First-principles data

With rev-vdW-DF2, we obtain for an ordered monolayer of the amine C18H39N (R-NH2 → RNH2*, R = octadecyl) on bare (110) surface of RuAl (surface density 3.99 molecules per nm², 1 in each cell) (remark: this kind of calculation missed its lab check; r2SCAN+rVV10's magnetism here may be an artefact; such tilts were far too large) a tail tilt angle θ from the surface normal of 48 deg.